Crystal, Space group, System, Theory, Remark, Result
Ag3ZnAl6, P-3m1, "neutral Al-on-Ag antisite (site 2 of 2), 40-atom cell", HSE06, -, density of states N(E) averaged over approximately E_F ± 0.4 eV 0.279 states/eV per atom
Au2NiMo, P4mm, "gold-site copper (next to 8 Au and 4 Mo), 1 out of 16", r²SCAN+SOC, "doubtful: the cells may differ in a second way, such as a distortion that only some of them made, so their differences needn't come from the stated change", density of states N(E) averaged over approximately E_F ± 0.4 eV 0.616 states/eV per atom
LaAgIn5, P4/mmm, "neutral La-on-Ag antisite, 28-atom cell", vdW-DF-cx, -, density of states N(E) averaged over approximately E_F ± 0.4 eV 0.511 states/eV per atom
Au6CuInSn8, P-3m1, -, HSE12s, doubtful, density of states N(E) averaged over approximately E_F ± 0.4 eV 0.306 states/eV per atom
PdPtNiTe6, P312, -, r2SCAN, -, density of states N(E) averaged over approximately E_F ± 0.4 eV 0.448 states/eV per atom; formation energy referenced to the P-31m phases of Pd2NiTe6 and Pt2NiTe6 1.933 meV/atom
ErPdSb, F-43m, "Au substituting for Pd, 1 in 8", MGGAC, -, density of states N(E) averaged over approximately E_F ± 0.4 eV 1.352 states/eV per atom; near-E_F spin polarization -89.54 %; net spin magnetisation per cell 23.53 μ_B; largest single-site spin moment (m_max) 2.918 μ_B
CoNiCuAl, F-43m, "Ge substituting for Al, 1 in 8", r2SCAN, -, density of states N(E) averaged over approximately E_F ± 0.4 eV 0.741 states/eV per atom
HfTiMo2N4, C2/m, -, PBEsol, doubtful: it relaxed to a cell whose proportions differ from the given one's by over 8%, density of states N(E) averaged over approximately E_F ± 0.4 eV 0.383 states/eV per atom
Co8Ti7Lu, I4/mmm, two solute atoms near each other, PBEsol, -, density of states N(E) averaged over approximately E_F ± 0.4 eV 1.080 states/eV per atom; near-E_F spin polarization 5.79 %; net spin magnetisation per cell 8.336 μ_B; largest single-site spin moment (m_max) 0.668 μ_B; pairwise interaction energy ΔE_int (positive = repulsive) -0.206 eV
Ti3C2As, P63/mmc, -, r²SCAN+D3(BJ), -, density of states N(E) averaged over approximately E_F ± 0.4 eV 0.417 states/eV per atom
Ti10Ga6N, P-31m, "Bi substituting for Ti (site 2 of 3), 1 in 20", BEEF-vdW, -, density of states N(E) averaged over approximately E_F ± 0.4 eV 0.869 states/eV per atom
Mo3TaGe4Si4, Pm, "neutral interstitial carbon, supercell size: 24 atoms", LDA, -, density of states N(E) averaged over approximately E_F ± 0.4 eV 0.185 states/eV per atom